Simulation summary

We ran rev-vdW-DF2 on the decomposition of chemisorbed or physisorbed IrH(CO)₃ to surface-bound Ir(CO)₃ and H on Al/Ir-terminated IrAl(110) and found that its length of the breaking Ir-H bond in the transition state is 2.36 Å, its modulus of the imaginary harmonic frequency of the transition structure on a rigid slab is 329 cm-1, its Q_ads^TS (Bader, net) is -0.97 e and its ZPVE correction to the forward barrier height is -0.02 eV.
When IrH(PF₃)₄_ads + H_ads → Ir(PF₃)₄_ads + H₂_ads over IrSi(011) with Si termination (cell axes b < a < c) is calculated with rev-vdW-DF2, the length of the breaking Ir-H bond in the transition state is 2.14 Å, the r‡(H–H), forming bond is 0.90 Å, the modulus of the imaginary harmonic frequency of the transition structure on a rigid slab is 89 cm-1, the Q_ads^TS (Bader, net) is -0.26 e and the ZPVE correction to the forward barrier height is -0.05 eV.